Simulation summary

With rev-vdW-DF2, we obtain for the band of the Hf-Cl stretch of Cl bonded to Hf (2 modes per cell) at the reacting site after the step O-HfCl3* + MeNH2 → O-HfCl2(NHMe)* + HCl (earlier: HfCl4 binds at O-H and loses Cl as HCl) on α-cristobalite SiO2(101) with 4.9 single silanols per nm² (1.6 nm² cell) (remark: such values missed their lab check in r2SCAN+rVV10; the product may have lower forms; less sure, as it couples to atoms that were held) a mean harmonic wavenumber weighted by IR intensity of 353 cm-1.
Calculations on the S-H pair (S$_\text{Ge}$–H$_\text{i}$) in diamond-cubic germanium (at the measured lattice, charge +1, C3v symmetry, local vibrational mode: the 3rd highest of 3, 2-fold degenerate) with HSE06 hybrid DFT (remark: the cell may be too small) yield an ω$_{harm}$ (64-site cell, 1 k-point) of 315 cm-1.
With r2SCAN+rVV10, we obtain for the band of the Ga-O stretch of O bonded to Ga and Si (mixed with the antisymmetric Si-O stretch of O bonded to Ga and Si; the higher in wavenumber of 2 such; one mode per cell) at the reacting site after the step O-H* + O-SiMe2(NMe2)* → (O)2SiMe2* + HNMe2 (earlier: SiMe2(NMe2)2 binds at O-H and loses NMe2 as HNMe2) on amorphous InGaZnO$_{4}$ surface carrying 6.9 × 10¹⁴ OH/cm² (in-plane cell area of 1.2 nm²) (remark: such values missed their lab check in r2SCAN+rVV10; one small patch, and a learned potential made the glass; the product may have lower forms) a harmonic frequency of 572 cm-1 and a ν̃_harm with H replaced by ²H of 529 cm-1.
Calculations on the band of the Si-Cl stretch of Cl bonded to Si (mixed with the motion of the slab's own bonds; rock of SiH3 bonded to Si; one mode per cell) at the reacting site after the step SiH3Cl(g) → SiH3* + Cl* (at the two atoms of one dimer (bare Si and bare Si)) on Si(001)-(2×1):H surface (termination intact outside the sites involved) (in-plane cell area of 2.4 nm²) with DFT (PBEsol) (remark: the product may have lower forms) yield a harmonic frequency of 481 cm-1.